DFT results

Ge3Si5 (Cm), +3% biaxial strain in the (100) plane, other dimensions held
functional: DFT-r2SCAN
mean distance to the nearest neighbour: 2.405 Å
shortest distance from Si to its first shell of neighbours: 2.375 Å
longest distance from Si to its first shell of neighbours: 2.507 Å

MnCoPt2 (Pmmm), -3.6% uniaxial strain along [100], other dimensions held
functional: DFT-PBEsol
mean distance to the nearest neighbour: 2.603 Å
shortest distance from Co to its first shell of neighbours: 2.603 Å
longest distance from Co to its first shell of neighbours: 2.696 Å

cubic KTaO3, +2.4% biaxial strain in the (111) plane, other dimensions held
functional: DFT-PBEsol
mean distance to the nearest neighbour: 2.191 Å
shortest distance from K to its first shell of neighbours: 2.845 Å
longest distance from K to its first shell of neighbours: 2.890 Å

Si5 Sn3 (No. 160), on the lattice of Ge3Si5
functional: DFT-PBE
mean distance to the nearest neighbour: 2.326 Å
mean distance from the Sn site to its 4 nearest neighbours: 2.482 Å

Al1 La2 O6 Sc1 (No. 123), on the lattice of La2FeAlO6
functional: DFT-PBEsol
mean distance to the nearest neighbour: 2.011 Å
mean distance from the Sc site to its 6 nearest neighbours: 1.930 Å

MoCoGe (P-62m), on the lattice of TiCoGe
functional: DFT-PBEsol
mean distance to the nearest neighbour: 2.425 Å
mean distance from the Mo site to its 15 nearest neighbours: 2.849 Å

Ba2SrZr3O9 (Cmmm), on the lattice of Ba2SrTi3O9
functional: DFT-PBEsol
mean distance to the nearest neighbour: 2.126 Å
mean distance from the Zr site to its 6 nearest neighbours: 1.974 Å

Nb1 O4 Y1 (No. 115)
functional: DFT (LDA)
remark: doubtful
mean distance to the nearest neighbour: 2.067 Å
shortest distance from O to its first shell of neighbours: 1.993 Å

As1 Ba1 Co2 O8 Sb1 (No. 146), on the lattice of BaCo2AsPO8
functional: DFT-PBE
mean distance to the nearest neighbour: 1.921 Å
mean distance from the Sb site to its 4 nearest neighbours: 1.908 Å

Co1 Ni1 Si1 (No. 194), on the lattice of PdNiSi
functional: DFT-PBEsol
mean distance to the nearest neighbour: 2.410 Å
mean distance from the Co site to its 14 nearest neighbours: 2.661 Å

Ga1 Sb1 Se1 Te2, nanosheet
functional: DFT-r2SCAN
mean distance to the nearest neighbour: 2.818 Å
height between the outermost atoms: 6.875 Å
lattice constant a: 4.052 Å
mean distance from the Ga site to its 6 nearest neighbours: 2.800 Å

RuNiGeSi (P21/m), +4.5% biaxial strain in the (010) plane, other dimensions held
functional: DFT-PBE
mean distance to the nearest neighbour: 2.446 Å
shortest distance from Ge to its first shell of neighbours: 2.516 Å
longest distance from Ge to its first shell of neighbours: 3.096 Å

Cu1 S1 Se1 V1 (No. 25), +1% biaxial strain in the (001) plane, other dimensions held
functional: DFT-PBEsol
mean distance to the nearest neighbour: 2.307 Å
shortest distance from Se to its first shell of neighbours: 2.424 Å
longest distance from Se to its first shell of neighbours: 2.437 Å

TaHfN2 (P3m1), on the lattice of TaNbN2
functional: DFT-r2SCAN
mean distance to the nearest neighbour: 2.017 Å
mean distance from the Hf site to its 4 nearest neighbours: 2.066 Å

Hf1 O6 Ti2 (No. 5), +1.5% shear strain between [010] and [100]
functional: DFT-PBEsol
mean distance to the nearest neighbour: 1.821 Å
shortest distance from O to its first shell of neighbours: 1.803 Å
longest distance from O to its first shell of neighbours: 1.947 Å

Mo1 Nb2 Re1 S7 Se1, nanosheet, -1.5% biaxial strain in its plane
functional: DFT-PBEsol
mean distance to the nearest neighbour: 2.404 Å
height between the outermost atoms: 3.367 Å
shortest distance from Re to its first shell of neighbours: 2.347 Å
longest distance from Re to its first shell of neighbours: 2.477 Å